{"formula": "ordered Hf₀.₅Zr₀.₅O₂", "sg": "Pc", "case": "Ta(Hf)-Sr(Hf) pair, polar orthorhombic phase, Hf and Zr in alternate (001) planes, charge -1, atom: Ta with 7 O at 1.86 to 2.25 Å, part of the defect", "xc": "HSE06 ΔSCF on r2SCAN geometries", "remark": "such values missed their lab check, which had only other elements; the frozen core may make Ta's shifts 10 to 20% too large", "Ta 4f core-level binding energy shift relative to substitutional Ta on the Hf site in charge state +1 [eV]": -0.46}
{"formula": "TaN(001)/a-SiO₂/TaN(001) stack with 4.0 extra O atoms per nm²", "case": "Ta atom (bonded to 1 O at 2.04 Å and 5 N at 2.07 to 2.31 Å; bonded to the added O; 2.1 Å into the electrode from the electrode's outer plane) at interstitial O (3.3 Å into the electrode from the electrode's outer plane) in a stack", "xc": "PBEsol ΔSCF on r2SCAN geometries", "remark": "atoms' shifts narrowly missed their lab check; one small model of the interface; includes a wider rearrangement of the stack", "ΔEB(Ta 4f) relative to the same atom in the defect-free system [eV]": 0.35, "Ta 4f chemical shift due to initial-state effects, relative to the same atom in the defect-free system [eV]": 0.24, "final-state relaxation contribution to the Ta 4f BE shift vs. the same atom with no defect [eV]": 0.11}
{"formula": "2H-MoS2", "sg": "P63/mmc", "case": "F on S's site next to Ta on Mo's site, 2H polytype, at the measured lattice, charge 0, atom: Ta with 1 F at 2.19 Å and 5 S at 2.41 to 2.43 Å, part of the defect", "xc": "r2SCAN ΔSCF", "remark": "such values missed their lab check, which had only other elements; the frozen core may make Ta's shifts 10 to 20% too large", "Ta 4f core-level binding energy shift relative to substitutional Ta on the Mo site in charge state -1 [eV]": 0.83, "Ta 4f initial-state CLS vs. Ta_Mo (q = -1) [eV]": 0.85, "final-state contribution to the Ta 4f core-level shift relative to Ta on the Mo site in charge state -1 [eV]": -0.02}
{"formula": "monoclinic HfO2", "sg": "P21/c", "case": "Sn on Hf's site next to Ta on Hf's site, charge +1, atom: Ta with 7 O at 1.94 to 2.23 Å, part of the defect", "xc": "r2SCAN ΔSCF", "remark": "such values missed their lab check, which had only other elements; the frozen core may make Ta's shifts 10 to 20% too large", "Ta 4f core-level binding energy shift relative to substitutional Ta on the Hf site in charge state +1 [eV]": -0.10, "Ta 4f initial-state CLS vs. Ta_Hf (q = +1) [eV]": -0.11, "final-state contribution to the Ta 4f core-level shift relative to Ta on the Hf site in charge state +1 [eV]": 0.01}